Rb2HgPdF6 (Fm-3m)
functional: r²SCAN
net spin moment: 0.00 Bohr magnetons per atom

Li4SnS3 (R-3m, No. 166)
functional: r²SCAN
net spin moment: 0.00 Bohr magnetons per atom